First-principles data

When Sn₃MoSe₈ (space group P3m1, #156) is calculated with HSE12, the computed VBM–CBM gap is 0.0 eV.

When Ta8Hg (space group I4/mmm) (+0.8% uniaxial strain along [110]) is calculated with PBEsol, the atomic volume is 18 A^3/atom.

We ran TM on Sc3NiGa2Al3 (space group P-62m) (remark: doubtful: it includes the strain energy of another functional's geometry) and found that its ΔEf is -0.7 eV/atom.

When NiFeCaSi₂ (space group F222, #22) is calculated with HSE06, the density of states within about 0.4 eV of the Fermi energy is 0.276 states/eV per atom.